We ran transition-state theory on HSE06-D3(BJ)//r2SCAN+rVV10 on the reaction Co(CO)2* + H2 → CoH(CO)2* + H* (with that H on an atom that held the fragment) on amorphous SiO2 surface with an OH density of 4.1 nm⁻² and chemisorbed O-Co(CO)2* formed when CoCp(CO)2 reacts at O-H* and releases CpH (surface cell area 1.45 nm², p = 10 Pa) (remark: not checked against measurements; a higher saddle may lie on the way; a lower path may exist; one patch of a glass that a learned potential made; other bonds change too; the precursor's own reaction is doubtful; the slab has a lower form; with estimated vibrations) and found that its log10[k(250 °C)/s⁻¹] for the adsorbed precursor state reacting is 4.2. We ran transition-state theory on rev-vdW-DF2//r2SCAN+rVV10 on the reaction O-H* + HfCp(OMe)3 → O-Hf(OMe)3* + CpH (HfCp(OMe)3 = (cyclopentadienyl)trimethoxohafnium) at a full inhibitor layer of aniline (bound by aniline + OH* → C6H6N* + H2O; 4.2 per nm²) on amorphous HfO2 with 6.7 OH per nm² (1.19 nm² cell, gas at 10 Pa) (remark: not checked against measurements; from a constrained structure, not a true saddle; one patch of a glass that a learned potential made; with estimated vibrations) and found that its log10[k(250 °C)/s⁻¹] for the adsorbed precursor state reacting is -27.8.